CsRbTeF₆ (P3), neutral interstitial F (Fᵢ), cell size N_atoms = 27
functional: BLYP
computed largest E_g near the Fermi energy: 3.891 eV
computed energy gap between occupied and unoccupied states: 0.389 eV

h-BN (P63/mmc)
functional: HSE06
computed largest E_g near the Fermi energy: 5.534 eV
computed energy gap between occupied and unoccupied states: 5.534 eV
experimental value: band gap = 6.0 eV (hexagonal)